Simulation summary

formula; space group; case; theory; work function [eV]
Sc2Mg2PtAuZn2; P-4m2, tetragonal; (100) slab, ScMgPtZn-terminated, with ScMgAuZn beneath; r2SCAN; 3.8
Ca2Zn3Ga4Ge (calcium zinc gallium germanide); P-4m2, tetragonal; (001) slab, terminated by half a plane of Ca, with Zn beneath; r2SCAN; 2.9
ErNiGa; Pnma; (001) surface, ending in Er over Ni; r2SCAN; 3.2
intermetallic SrSn; Cmcm, orthorhombic; (001) slab, terminated by half a plane of SrSn, with SrSn beneath; r2SCAN; 3.3
intermetallic Fe7Pt; Im-3m, cubic; (211) slab, terminated by 4 Fe, with Fe3Pt beneath; r2SCAN; 4.1
Mg9InBi2; P4/mmm; (001) surface, ending in 2 Mg over MgBi; r2SCAN; 3.9
rock-salt YSb; -; (110) slab, YSb-terminated, with YSb beneath; r²SCAN+rVV10; 4.1
L12 HoAl3; -; (100) slab, HoAl-terminated, with 2 Al beneath; r2SCAN; 3.3
YPtSb (yttrium platinum antimonide); F-43m, cubic; (311) slab, Y-terminated, with Sb beneath; r2SCAN; 2.8
NaSr2OsO6 (sodium strontium osmium oxide); P2_1/c, monoclinic; (001) slab, terminated by 2 O, with NaOs beneath; r2SCAN; 4.8
Sr2Pt2Ge (strontium platinum germanide); Fdd2, orthorhombic; (100) slab, Sr-terminated, with Pt beneath; r2SCAN; 2.8
ordered Ga0.5Al0.5Sb0.5As0.5; R3m, rhombohedral; (0001) slab, Ga-terminated, with As beneath; r²SCAN+rVV10; 3.6
SmTe2; P4/nmm; (111) surface, ending in Sm over Te; r²SCAN+rVV10; 4.5
Ni3(O2)4; R-3, rhombohedral; (11-20) slab, O-terminated, with Ni2O2 beneath; r2SCAN; 5.2
LaPt2Ge2; P21/c; (10-1) surface, ending in half a plane of Pt over Pt, LaGe, Ge, Ge, LaGe, Pt, 2 Pt and Pt; r2SCAN; 4.1
GdRh2; Fd-3m; (111) surface, ending in half a plane of Gd over 3 Rh; r2SCAN; 3.0